LAK gives WTiGe2Si2 (P4mm) (remark: doubtful: it includes the strain energy of another functional's geometry) an enthalpy of formation of -0.1 eV per atom.